First-principles data

Task: estimate the HSE06 hybrid DFT result for Cs$_2$Li$_4$SrGe$_{16}$Si$_8$P$_{24}$ (space group P4/m, tetragonal).
Answer: calculated band gap 2.03 eV

Task: estimate the HSE06 hybrid DFT result for PbTe$_{23}$S$_{12}$O$_{84}$ (space group P1, triclinic).
Answer: calculated band gap 4.57 eV

Q: What does r2SCAN meta-GGA give for the titanium molybdenum carbide TiMo$_3$C$_3$ (space group Pmma, orthorhombic)?
A: The calculated band gap is 0.00 eV.

Task: estimate the HSE06 hybrid DFT result for Ga$_3$AsS$_3$ (space group Cc, monoclinic).
Answer: calculated band gap 2.65 eV

Task: estimate the HSE06 with spin-orbit coupling result for the sodium bismuth oxide NaBi$_3$O$_8$ (space group C2/m, monoclinic).
Answer: calculated band gap 0.87 eV

Q: What does r2SCAN meta-GGA give for Tl2WO4 (space group Pnma)?
A: The calculated band gap is 3.79 eV.

Task: estimate the r2SCAN meta-GGA result for TlSi$_{15}$As (space group P3m1, trigonal).
Answer: calculated band gap 0.00 eV

Task: estimate the HSE06 hybrid DFT result for NaLiSiB$_3$ (space group R$\bar{3}$m, rhombohedral).
Answer: calculated band gap 1.38 eV

Q: What does r2SCAN meta-GGA give for the magnesium zirconium nitride MgZr$_4$N$_5$ (space group I4/m, tetragonal)?
A: The calculated band gap is 0.00 eV.

Q: What does HSE06 hybrid DFT give for K2Ra2BaO4 (space group Cm)?
A: The calculated band gap is 2.04 eV.

Task: estimate the r2SCAN meta-GGA result for Pr2Ti2O5S2 (space group I4/mmm) (remark: 4f levels left out).
Answer: calculated band gap 1.23 eV

Q: What does r2SCAN+rVV10 give for RbGaC9Te2 (space group Pmna)?
A: The calculated band gap is 0.00 eV.

Task: estimate the HSE06 hybrid DFT result for the actinium titanium oxide Ac$_2$TiO$_5$ (space group Pnma, orthorhombic).
Answer: calculated band gap 4.73 eV

Task: estimate the r2SCANh result for wolframite InNbO$_4$.
Answer: calculated band gap 4.67 eV

Task: estimate the r2SCAN meta-GGA result for the praseodymium scandium gallium oxide Pr$_2$ScGaO$_6$ (space group P2$_1$/c, monoclinic) (remark: 4f levels left out).
Answer: calculated band gap 5.01 eV

Task: estimate the HSE06 hybrid DFT result for RbHgI3 (space group P21/c).
Answer: calculated band gap 3.08 eV